Compound & Space group & Case & Functional & Energy of formation [eV] \\
\hline
TlGeI3 & Cmcm & neutral I vacancy (site 2 of 2), 30-atom cell, from the pure elements & MACE-MPA-0 (machine-learned potential) & 1.46 \\
Sb2SSeTe & R3m & neutral Se vacancy, 35-atom cell, from the pure elements & DFT (LDA) & 1.66 \\
TaNbO₅ & Pmm2 & neutral vacancy on the O sublattice (V_{O}) (site 2 of 7), 28 atoms per supercell, pure elements as reference & DFT (PBE) & 5.64 \\
Sr₂H₃I & P-3m1 & neutral vacancy on the H sublattice (V_{H}) (12-fold site), 24 atoms per supercell, pure elements as reference & PBE+D4 & 1.25 \\
HfCoNiSi₂ & C2/m & neutral Co-on-Hf antisite (Co_{Hf}), 30 atoms per supercell, pure elements as reference & DFT (PBEsol) & 3.59 \\
Hf₂Ti₄C₃N₃ & C2 & neutral vacancy on the Ti sublattice (V_{Ti}) (site 1 of 2), 36 atoms per supercell, pure elements as reference & DFT (PBE) & 5.18 \\
CdMgZn₂Se₂Te₂ & Cmm2 & neutral vacancy on the Zn sublattice (V_{Zn}), 32 atoms per supercell, pure elements as reference & PET-OMat-S+D3(BJ) (machine-learned potential) & 2.38 \\
TaSi₂ & P3₂12 & neutral vacancy on the Ta sublattice (V_{Ta}), 27-atom host supercell, Si-rich regime & DFT (r2SCAN) & 2.34 \\